{"formula": "monoclinic ordered Ba0.2Sr0.4Ca0.4O", "sg": "C2/m, monoclinic", "xc": "WC", "remark": "doubtful: it includes the strain energy of another functional's geometry", "energy of mixing from BaSr4O5 and BaCa4O5 in the C2/m structure [meV/atom]": 13.92}